Computed values

Ni₆SiSe₂ in I4mm, (100) surface plane, film thickness 3.5 Å; GGA-PBEsol; density of states within about 0.2 eV of the Fermi level: 1.088 states/eV per atom
KAuCl₄ (potassium gold(III) chloride) in P2₁/c, Zn-on-Au substitution (Zn_Au) (site 2 of 2), 1 out of 4; PET-OMat-S (machine-learned potential); substitution energy: -0.74 eV
Ta2CS in R-3m, (11-20) surface, 11.3 Å film; GGA-PBE; density of states within about 0.2 eV of the Fermi level: 0.489 states/eV per atom
SiSeS in I2₁2₁2₁; GGA-PBE; energy of formation: -0.52 eV/atom
B2 nickel monoaluminide in Pm3̄m, Ga-on-Al substitution (Ga_Al), x_Ga = 25%; r²SCAN; lattice constant a: 2.865 Å; mean distance from the doped site to its 8 nearest neighbours: 2.481 Å; change in volume per atom: 0.377 %
SnGeSe₄, neutral missing Ge atom (v_Ge) in a sheet, pure-element reservoirs, 36-atom supercell; PET-MAD-S 1.6 (machine-learned potential); defect formation energy: 1.67 eV
Co9S8 in I4/mmm; GGA-PBEsol; lattice constant a: 6.819 Å; lattice constant c: 9.645 Å
BiSb₃Se₂Te₄ in Pm; PBE+D3(BJ) (remark: doubtful: the gap is so narrow that the bands may be inverted); hole mass (harmonic mean over directions): 0.119 m_e
HfZrTiN3 in P3m1, As substituting for N (next to 3 Hf and 3 Zr), 1 in 12; MACE-MPA-0 (machine-learned potential); substitution energy: 4.63 eV
HgCdSe₂, (11-20) film, thickness ≈ 9 Å; GGA-PBE; lattice constant a: 7.202 Å; lattice constant b: 7.643 Å; mean distance to the nearest neighbour: 2.632 Å; height between the outermost atoms: 7.012 Å
Si₂GeC in P1; PW91; density of states within about 0.4 eV of the Fermi level: 0.088 states/eV per atom
Au₂S₃ (digold trisulfide) in Fdd2, (010) surface plane, film thickness 10.6 Å; PBE+D4; electron affinity: 4.86 eV
CoMnP in Pnma; GGA-PBE; energy of formation: -0.66 eV/atom
AgTlTe in Pnma, (010) surface plane, film thickness 4.8 Å; HSE06@PBE; calculated smallest direct gap: 1.136 eV
PdAu in R3̄m; GGA-PBEsol; energy of formation: -0.06 eV/atom
HfMoO5 in Cm, (010) surface, 7.7 Å film; r²SCAN (remark: doubtful: the cells may differ in a second way, such as a distortion that only some of them made, so their differences needn't come from the stated change); calculated band gap: 2.40 eV
In₄AsN₃ in Pm3̄m; PET-OMAD-S (machine-learned potential); energy of formation: 0.50 eV/atom
InAlSb₂ in P4̄m2, neutral missing Al atom (v_Al), pure-element reservoirs, 32-atom supercell; LDA; defect formation energy: 1.90 eV
W₂MoS₅Se, sheet; GGA-PBE; lattice constant a: 3.209 Å; lattice constant b: 16.65 Å; height between the outermost atoms: 3.315 Å
MgCdZn₂S₄ in R3m, (112̄0) surface plane, film thickness 3.9 Å; vdW-DF-cx; electron affinity: 3.00 eV
GeSi₂N₄ in I4̄2d, neutral missing N atom (v_N), 28 atoms/cell; GGA-PBE; net spin moment of the cell: 1 μB; largest spin moment on one atom: 0.092 μB
laurionite-type HPbOBr; GGA-PBEsol; volume: 18.5 Å³/atom
MgCu₄Sn in F4̄3m, Bi-on-Sn substitution (Bi_Sn), 1 out of 4; GGA-PBE; lattice constant a: 7.127 Å; mean distance from the doped site to its 16 nearest neighbours: 3.031 Å; change in volume per atom: 1.713 %
Sr₆AlGaN₆ in P6̄; r²SCAN; lattice constant a: 7.588 Å; lattice constant c: 5.388 Å
PbSnSTe in R3m, (112̄0) surface plane, film thickness 4.4 Å; GGA-PBE; mean distance to the nearest neighbour: 2.746 Å; distance between the film's outermost nuclei: 2.208 Å; shortest distance between two atoms: 2.619 Å
CdZnSSe in P3m1, (112̄0) surface plane, film thickness 4.1 Å; GGA-PBE; ionization energy: 6.12 eV
HfZrNbTe₆, sheet; GGA-PBE; work function: 4.62 eV
Hf₄TiC₅ in C2/m; PET-MAD-S 1.6 (machine-learned potential) (remark: without LO-TO splitting); top optical phonon: 659 cm-1
Si₆ON₇ in Pm, middle dopant–dopant configuration; GGA-PBEsol; interaction energy of the pair (negative for attraction): -1.504 eV
CeZrO₂S₂ in R3m, sheet, number of layers: 1; LDA; cleavage energy: 0.17 J/m2
YScIn₂N₄ in Pmm2; GGA-PBEsol; static permittivity: 52.7
GaAlAs₂ in Cm; GGA-PBEsol; calculated band gap: 1.09 eV